Calculated properties

gas-phase reaction Y(OMe)3 → YH(OMe)2 + HCHO by transition-state theory on r2SCAN-D4//PBE0-D3(BJ) (remark: not checked against measurements; the saddle lies below the separated products) => log10 of the high-pressure-limit unimolecular rate constant k∞ in s⁻¹ at 200 °C -12.4, log10 of the high-pressure-limit unimolecular rate constant k∞ in s⁻¹ at 300 °C -7.1, log10 of the high-pressure-limit unimolecular rate constant k∞ in s⁻¹ at 400 °C -3.4
the gas-phase reaction Si(iPr)(NMe2)3 → SiH(NMe2)3 + propene by transition-state theory on CCSD(T)//PBE0-D3(BJ) (remark: not checked against measurements) => log10 of the high-pressure-limit unimolecular rate constant k∞ in s⁻¹ at 200 °C -27.0, log10 of the high-pressure-limit unimolecular rate constant k∞ in s⁻¹ at 300 °C -20.1, log10 of the high-pressure-limit unimolecular rate constant k∞ in s⁻¹ at 400 °C -15.2
gas-phase reaction ZnH(SMe) → Zn + MeSH by transition-state theory on PBE0-D3(BJ) (remark: not checked against measurements) => log10 of the high-pressure-limit unimolecular rate constant k∞ in s⁻¹ at 200 °C -13.6, log10 of the high-pressure-limit unimolecular rate constant k∞ in s⁻¹ at 300 °C -8.8, log10 of the high-pressure-limit unimolecular rate constant k∞ in s⁻¹ at 400 °C -5.5
gas-phase reaction GeH4 → GeH2 + H2 by transition-state theory on PBE0-D3(BJ) (remark: not checked against measurements) => log10 of the high-pressure-limit unimolecular rate constant k∞ in s⁻¹ at 200 °C -7.8, log10 of the high-pressure-limit unimolecular rate constant k∞ in s⁻¹ at 300 °C -3.9, log10 of the high-pressure-limit unimolecular rate constant k∞ in s⁻¹ at 400 °C -1.1
gas-phase reaction Al(OiPr)3 → Al(OH)(OiPr)2 + propene by transition-state theory on r2SCAN-D4//PBE0-D3(BJ) (remark: not checked against measurements) => log10 of the high-pressure-limit unimolecular rate constant k∞ in s⁻¹ at 200 °C -12.2, log10 of the high-pressure-limit unimolecular rate constant k∞ in s⁻¹ at 300 °C -7.5, log10 of the high-pressure-limit unimolecular rate constant k∞ in s⁻¹ at 400 °C -4.2
gas-phase reaction Ti(NHMe)(OMe)3 → TiH(OMe)3 + HN=CH2 by transition-state theory on ωB97M(2)//PBE0-D3(BJ) (remark: not checked against measurements; the saddle lies below the separated products) => log10 of the high-pressure-limit unimolecular rate constant k∞ in s⁻¹ at 200 °C -9.1, log10 of the high-pressure-limit unimolecular rate constant k∞ in s⁻¹ at 300 °C -5.3, log10 of the high-pressure-limit unimolecular rate constant k∞ in s⁻¹ at 400 °C -2.6
the gas-phase reaction ZrCl3(NHiPr) → ZrHCl3 + HN=CMe2 by transition-state theory on PBE0-D3(BJ) (remark: not checked against measurements; the saddle lies below the separated products) => log10 of the high-pressure-limit unimolecular rate constant k∞ in s⁻¹ at 200 °C -5.5, log10 of the high-pressure-limit unimolecular rate constant k∞ in s⁻¹ at 300 °C -1.2, log10 of the high-pressure-limit unimolecular rate constant k∞ in s⁻¹ at 400 °C 1.3
gas-phase reaction Cd(OEt)2 → Cd(OH)(OEt) + C2H4 by transition-state theory on r2SCAN-D4//PBE0-D3(BJ) (remark: not checked against measurements) => log10 of the high-pressure-limit unimolecular rate constant k∞ in s⁻¹ at 200 °C -10.7, log10 of the high-pressure-limit unimolecular rate constant k∞ in s⁻¹ at 300 °C -6.4, log10 of the high-pressure-limit unimolecular rate constant k∞ in s⁻¹ at 400 °C -3.3